Calculated properties

[r²SCAN+U+rVV10] monoclinic CsSrMnBr5 (No. 15): m*_DOS (electrons) = 0.24 m₀, effective density of states for electrons at T = 300 K = 3e+18 per cm³, energy distance to the next-lowest conduction band with the same spin orientation = 1.16 eV, spin splitting between the conduction band edges = 0.32 eV, effective mass (holes) = 2.3 m₀, hole DOS effective mass = 1.4 m₀
[DFT-r2SCAN] NaCu3TiSe4 (P-43m): m*_DOS (electrons) = 3.9 m₀, effective density of states for electrons at T = 300 K = 2e+20 per cm³, energy difference between the first and second conduction bands = 0.23 eV, effective mass (holes) = 0.88 m₀, hole DOS effective mass = 2.1 m₀, effective density of states at the valence band edge at 300 K = 7.4e+19 per cm³
[r²SCAN+rVV10] monoclinic Na2BiInSe4 (No. 10): m*_DOS (electrons) = 0.26 m₀, effective density of states for electrons at T = 300 K = 3.4e+18 per cm³, energy difference between the first and second conduction bands = 1.00 eV, effective mass (holes) = 0.78 m₀, hole DOS effective mass = 1.7 m₀, effective density of states at the valence band edge at 300 K = 5.5e+19 per cm³
[r²SCAN+rVV10] orthorhombic H4N2SO2 (No. 43): m*_DOS (electrons) = 0.53 m₀, effective density of states for electrons at T = 300 K = 9.6e+18 per cm³, energy difference between the first and second conduction bands = 1.36 eV, effective mass (holes) = 4.5 m₀, hole DOS effective mass = 9.1 m₀, effective density of states at the valence band edge at 300 K = 6.9e+20 per cm³
[r²SCAN+U+rVV10] orthorhombic FeBr2Cl (No. 44): m*_DOS (electrons) = 12 m₀, effective density of states for electrons at T = 300 K = 1.1e+21 per cm³, energy distance to the next-lowest conduction band with the same spin orientation = 0.03 eV, effective mass (holes) = 2.6 m₀, hole DOS effective mass = 5.4 m₀, effective density of states at the valence band edge at 300 K = 3.1e+20 per cm³
[r²SCAN+rVV10] tetragonal Li2BeI4 (No. 121): m*_DOS (electrons) = 0.56 m₀, effective density of states for electrons at T = 300 K = 1e+19 per cm³, energy difference between the first and second conduction bands = 0.31 eV, effective mass (holes) = 1.3 m₀, hole DOS effective mass = 1.3 m₀, effective density of states at the valence band edge at 300 K = 3.8e+19 per cm³
[DFT-r2SCAN] monoclinic Li3NdY2Se6 (No. 12): m*_DOS (electrons) = 1.2 m₀, effective density of states for electrons at T = 300 K = 3.2e+19 per cm³, energy difference between the first and second conduction bands = 0.42 eV, effective mass (holes) = 0.77 m₀, hole DOS effective mass = 1.9 m₀, effective density of states at the valence band edge at 300 K = 6.4e+19 per cm³
[r²SCAN+U] corundum-type Co4Nb2O9: m*_DOS (electrons) = 9.4 m₀, effective density of states for electrons at T = 300 K = 7.2e+20 per cm³, energy distance to the next-lowest conduction band with the same spin orientation = 0.00 eV, effective mass (holes) = 22 m₀, hole DOS effective mass = 22 m₀, effective density of states at the valence band edge at 300 K = 2.5e+21 per cm³